Q: What does rev-vdW-DF2 give for CH3CHI adsorbed on Mo(110) precovered with 1.7 PhEt per nm² (1.75 nm² cell, PhEt: ethylbenzene) (remark: an adsorbed state may be short-lived; the search may have missed a lower arrangement of the layer)?
A: The net Bader charge on the adsorbate is -0.47 e, the work function change on adsorption is 0.18 eV and the highest harmonic wavenumber of the adsorbate is 2970 cm-1.

Q: What does DFT-PBEsol give for a kink on the close-packed B-type step (triangular microfacet) on the (111) surface of cubic platinum (Fm-3m, #225) (non-reconstructed (13 15 7) vicinal slab, 9.7 Å kink separation, 8.0 Å terrace width, mean for 7-coordinate platinum atoms counting bonds up to 3.32 Å)?
A: The outward displacement from the bulk site (normal to the vicinal surface) is -0.17 Å, the mean change in its bond lengths from the bulk is -2.8 % and the centre of its occupied d states (relative to the Fermi level) is -2.69 eV.

Task: estimate the HSE06 on r2SCAN geometries result for an O atom (bonded to 1 In and 2 Zn; to 2 In and 2 Zn without the defect; 3.22 Å from the defect) at interstitial H (charge -1; as a hydroxyl; nearest metals Zn at 2.4 Å, Zn at 2.5 Å, In at 2.7 Å, In at 2.8 Å and In at 3.0 Å) in amorphous In-Zn-O with In:Zn = 2:1 (remark: such values missed their lab check; a learned potential made the glass; metals trap two of the electrons, and in HSE06 such forms are almost never as stable as charge +1; includes a lasting rearrangement of the glass; the sign means little, as η is near 1).
Answer: quadrupole coupling C_Q of ¹⁷O 1.83 MHz

Q: What does DD-PBE0 on r2SCAN geometries give for a single Y interstitial in H-free a-SiOC containing 9% C (+1 charge state, Fermi level at the middle of the gap, averaged over supercells using the most stable site in each) (remark: not checked against measurements; the glass is a bond-switching model)?
A: The solution energy (against a free Y atom) is -5.77 eV.